When the (100) surface of Mg<sub>2</sub>Zn<sub>3</sub>S<sub>4</sub>Se [I-4m2, tetragonal] (7.8 Å film) is calculated with PBEsol+D3(BJ), the ionization potential is 5.90 eV.